Simulation summary

Ga2TiZr2 (space group #127) by HSE → density of states within about 0.2 eV of the Fermi energy 0.342 states/eV per atom, spin polarization near the Fermi level 21.27 %, highest spin moment of any atom 1.340 μB
VO (space group P4/nmm) by WC → density of states within about 0.2 eV of the Fermi energy 0.738 states/eV per atom, average Fermi velocity 3.501 10⁵ m/s
InSn3Se4 (space group P4/mmm), (110) surface, 14.8 Å film by HSE (remark: doubtful: the k-mesh, or the interpolation on it, may be too coarse) → density of states within about 0.2 eV of the Fermi energy 0.192 states/eV per atom
Pd4RhTi5(110) surface (space group #123), 8.0 Å thick by HSE → density of states within about 0.2 eV of the Fermi energy 0.907 states/eV per atom
GaRhZn2(0001) surface (space group #194), 11.9 Å thick by HSE → density of states within about 0.2 eV of the Fermi energy 0.421 states/eV per atom
LuAuSi (space group P-6m2), (11-20) surface, 6.4 Å film by HSE (remark: doubtful) → density of states within about 0.2 eV of the Fermi energy 0.224 states/eV per atom
ordered Mg0.5Zn0.5Hf2(101) surface (space group #123), 12.2 Å thick by r²SCAN → density of states within about 0.2 eV of the Fermi energy 0.758 states/eV per atom
LaYAgZn (space group P4mm), (110) surface, 5.1 Å film by GGA-PBEsol → density of states within about 0.2 eV of the Fermi energy 1.359 states/eV per atom
NbRh2Zn(100) surface (space group #139), 6.1 Å thick by HSE → density of states within about 0.2 eV of the Fermi energy 0.773 states/eV per atom
Au4MgTi(110) surface (space group #123), 7.2 Å thick by MS1 → density of states within about 0.2 eV of the Fermi energy 0.679 states/eV per atom
Fe2Sb3(10-11) surface (space group #167), 10.4 Å thick by SCAN+rVV10 → density of states within about 0.2 eV of the Fermi energy 0.612 states/eV per atom, spin polarization near the Fermi level -20.50 %, highest spin moment of any atom 2.581 μB
Ag3Au4Pd (space group #139) by BEEF-vdW → density of states within about 0.2 eV of the Fermi energy 0.309 states/eV per atom
Co3Pd (space group Pm-3m) by v2-sregTM → density of states within about 0.2 eV of the Fermi energy 0.834 states/eV per atom, average Fermi velocity 3.288 10⁵ m/s, spin polarization near the Fermi level -68.77 %, highest spin moment of any atom 1.870 μB
Ni3Ta2Zn(10-10) surface (space group #194), 4.2 Å thick by GGA-PBEsol → density of states within about 0.2 eV of the Fermi energy 1.116 states/eV per atom
Mn2TaTi3, (101) thin film, ~11 Å thick, indexed on the ordered crystal's axes, outermost Mn replaced by Re by LDA → density of states within about 0.2 eV of the Fermi energy 0.924 states/eV per atom
Ba3Sr4(101) surface (space group #139), 9.5 Å thick by r²SCAN → density of states within about 0.2 eV of the Fermi energy 1.547 states/eV per atom
Cu8Ge(100) surface (space group #139), 15.3 Å thick by GGA-PBEsol → density of states within about 0.2 eV of the Fermi energy 0.288 states/eV per atom
Cr2RuV3(110) surface (space group #123), 4.1 Å thick by GGA-PBEsol → density of states within about 0.2 eV of the Fermi energy 1.579 states/eV per atom
SiTe (space group R-3m), sheet, 2 layers by rVV10 → density of states within about 0.2 eV of the Fermi energy 0.142 states/eV per atom
BNZr2(001) surface (space group #63), 12.7 Å thick by HSE → density of states within about 0.2 eV of the Fermi energy 0.267 states/eV per atom
InIr2Nb2(100) surface (space group #127), 11.5 Å thick by rev-vdW-DF2 → density of states within about 0.2 eV of the Fermi energy 0.821 states/eV per atom
Se4SnZr (space group #10), isolated sheet, number of layers: 1 by rev-vdW-DF2 → density of states within about 0.2 eV of the Fermi energy 0.217 states/eV per atom
CaMg2Rh(010) surface (space group #62), 7.8 Å thick by HISS → density of states within about 0.2 eV of the Fermi energy 0.388 states/eV per atom
CaZn(11-20) surface (space group #166), 6.5 Å thick by r²SCAN → density of states within about 0.2 eV of the Fermi energy 0.826 states/eV per atom